{"compound": "am-InGaZnO4", "system": "O atom (neighbours Ga at 1.98 Å (which has 4 O), In at 2.13 Å (5 O), Zn at 2.16 Å (5 O), In at 2.20 Å (5 O); 2.27 Å from the defect) at an O vacancy (charge +2; the missing O was bonded to 1 In, 2 Ga and 1 Zn; nearest metals Ga at 2.3 Å, In at 2.4 Å, Ga at 2.5 Å, Ga at 2.8 Å and Zn at 2.9 Å), 1 eV broadening, energy scale calibrated to ZnO's measured peak", "method": "r²SCAN with half a core hole", "remark": "such values missed their lab check; a learned potential made the glass", "O K-edge absorption onset at a cross section of 0.25 Mb [eV]": 531.53, "intensity-weighted mean energy of the O K-edge absorption (528–548 eV) [eV]": 538.95, "photon energy of the 1st of 4 absorption maxima at the oxygen K edge [eV]": 534.0, "E_peak (O K-edge XAS, 2nd of 4 peaks) [eV]": 538.6, "energy position of peak 3 of 4 in the O K-edge absorption spectrum [eV]": 540.7, "energy of the 4th of 4 peaks in the oxygen K-edge X-ray absorption spectrum [eV]": 544.9}